Formula	Space group	Case	Functional	Remark	Q (V_Ru mechanism, equilibrium, Ru-rich, from the most stable site) [eV]	Activation energy for Al-vacancy-mediated diffusion at equilibrium under Ru-rich conditions, referenced to the most stable site [eV]	Activation energy for Ru-vacancy-mediated diffusion at equilibrium under Al-rich conditions, referenced to the most stable site [eV]	Q (V_Al mechanism, equilibrium, Al-rich, from the most stable site) [eV]
RuAl	Pm-3m	dissolved Hf, rich limits set by the pure elements or spontaneous vacancies, ignoring other compounds	r²SCAN	this method missed its lab check; this route is in doubt	5.90	5.90	2.50	8.19